{"formula": "NiZn2In", "sg": "P63/mmc", "xc": "r²SCAN", "density [g/cc]": 8.134, "average nearest-neighbour interatomic distance [Å]": 2.466, "lattice constant a [Å]": 4.348, "unit-cell edge length c [Å]": 7.588, "⟨d⟩ from the In site to its 3 NNs [Å]": 2.510}
{"formula": "tetragonal SrMoAsO2", "sg": "P4/mmm, tetragonal", "xc": "PET-OMAD-S (machine-learned potential)", "atomic volume [Å3/atom]": 16}
{"formula": "LaCoSi", "sg": "P4/nmm", "xc": "CHGNet 0.3.0 (machine-learned potential)", "atomic volume [Å3/atom]": 20}
{"formula": "Mo4NiGaS8", "sg": "F-43m", "case": "on the lattice of Cr4NiGaS8", "xc": "PBEsol+DMFT", "largest persistent d-electron local moment in the paramagnet [μB]": 0.174, "largest instantaneous d-shell moment m_inst [μB]": 1.698, "mass enhancement factor": 1.107}
{"formula": "monoclinic Ag6AsPS8", "sg": "Pm, monoclinic", "case": "on the lattice of Ag6AsPSe8", "xc": "GW (G0W0@r2SCAN)", "calculated energy gap [eV]": 1.6}
{"formula": "monoclinic HfWO5", "sg": "Pm, monoclinic", "case": "+2% biaxial strain in the (001) plane, other dimensions held", "xc": "HSE06@PBE", "calculated energy gap [eV]": 3.2}
{"formula": "triclinic Au2CdSiSeTe3", "sg": "P1, triclinic", "xc": "GGA-PBEsol", "density [g/cc]": 7.126, "average nearest-neighbour interatomic distance [Å]": 2.538, "lattice constant a [Å]": 7.092, "cell length b [Å]": 7.139, "unit-cell edge length c [Å]": 9.256, "average distance from the Cd site to the atoms in its nearest-neighbour shell [Å]": 2.869}
{"formula": "monoclinic Au8Zn2Al", "sg": "C2/m, monoclinic", "case": "-3% biaxial strain in the (100) plane", "xc": "mTASK", "DOS within ~0.4 eV of EF [states/eV per atom]": 0.236}
{"formula": "cubic Rb2TeI6", "sg": "Fm-3m, cubic", "xc": "r²SCAN", "density [g/cc]": 4.320, "average nearest-neighbour interatomic distance [Å]": 3.218, "lattice constant a [Å]": 11.77, "average distance from the I site to the atoms in its nearest-neighbour shell [Å]": 2.948}
{"formula": "tetragonal NaAu3ZrTe4", "sg": "P-42m, tetragonal", "case": "-1.2% biaxial strain in the (100) plane", "xc": "mTASK", "directionally averaged hole effective mass (harmonic mean) [mₑ]": 0.534}
{"formula": "orthorhombic Co4AgFe", "sg": "Pmm2, orthorhombic", "xc": "EAM (force field)", "atomic volume [Å3/atom]": 12}
{"formula": "orthorhombic Nb2CoTa5", "sg": "Imm2, orthorhombic", "xc": "HSE", "DOS within ~0.2 eV of EF [states/eV per atom]": 0.760}
{"formula": "Cs2AgBiCl6 double perovskite", "case": "-0.75% biaxial strain in the (001) plane", "experimental value": "unstrained Cs2AgBiCl6 (Fm-3m): band gap = 2.8 eV (indirect)", "xc": "GW (G0W0@r2SCAN)", "calculated energy gap [eV]": 3.5}
{"formula": "hexagonal Mo4AuGeC2", "sg": "P-6m2, hexagonal", "xc": "r²SCAN", "elastic modulus C33 [GPa]": 322.8, "elastic modulus C44 [GPa]": 72.09, "ν (Hill average)": 0.349, "longitudinal sound velocity vl (polycrystalline) [km s⁻¹]": 5.633, "transverse sound velocity vt of the polycrystalline aggregate [km s⁻¹]": 2.716, "θD^el [K]": 380.5}
{"formula": "monoclinic MgZnO2", "sg": "C2/m, monoclinic", "case": "at 16 GPa", "xc": "r²SCAN", "directionally averaged hole effective mass (harmonic mean) [mₑ]": 1.046}
{"formula": "tetragonal YV2Co2", "sg": "I4/mmm, tetragonal", "xc": "GGA-PBEsol", "DOS within ~0.2 eV of EF [states/eV per atom]": 0.746}